Calculated properties

crystal; symmetry; system; method; remark; result
IrCoAl2; No. 123; on the lattice of IrCoGa2; r²SCAN+SOC; -; "density of states N(E) averaged over approximately EF ± 0.2 eV 0.254 states/eV per atom; largest single-site spin moment (m_max) 0.670 μB; maximum absolute local orbital moment 0.019 μB"
Zr5Ru4In; No. 123; -2.4% uniaxial strain along [100]; PBEsol; doubtful; "density of states N(E) averaged over approximately EF ± 0.2 eV 0.428 states/eV per atom; strain energy Es 8.788 meV per atom"